Compound	Space group	System	Functional	Result
Zn3Cd2S2Se3	Imm2	+1.5% biaxial strain in the (001) plane, other dimensions held	DFT (PBEsol)	lowest Γ-point phonon frequency excluding acoustic modes (imaginary reported as negative) 37.72 cm⁻¹
CdCo2P2	I4/mmm	-0.75% biaxial strain in the (100) plane	hybrid DFT (HSE06)	lowest Γ-point phonon frequency excluding acoustic modes (imaginary reported as negative) 125.4 cm⁻¹
PtIr5	Cmmm	+2% biaxial strain in the (001) plane	hybrid DFT (HSE06)	lowest Γ-point phonon frequency excluding acoustic modes (imaginary reported as negative) 90.10 cm⁻¹
Zr3S2Se4	P3m1	on the lattice of Ti3S2Se4	rVV10	lowest Γ-point phonon frequency excluding acoustic modes (imaginary reported as negative) 32.95 cm⁻¹
Mg2GeO4	Fd-3m	+3% uniaxial strain along [001]	DFT (PBEsol)	lowest Γ-point phonon frequency excluding acoustic modes (imaginary reported as negative) 191.6 cm⁻¹
Ga4InP3Sb2	R3m	-1.5% biaxial strain in the (0001) plane	PET-OMAD-S+D3(BJ) (machine-learned potential)	lowest Γ-point phonon frequency excluding acoustic modes (imaginary reported as negative) 30.96 cm⁻¹
Al3Au5	P4/mmm	-	PET-OMat-S (machine-learned potential)	lowest Γ-point phonon frequency excluding acoustic modes (imaginary reported as negative) 22.32 cm⁻¹
AgCdInSe3	Cm	-	DFT (r2SCAN)	lowest Γ-point phonon frequency excluding acoustic modes (imaginary reported as negative) 25.64 cm⁻¹; average lattice thermal conductivity at 300 K 1.456 W/m-K; isotopically pure lattice thermal conductivity κ_pure at 300 K, averaged over x, y and z 1.462 W/m-K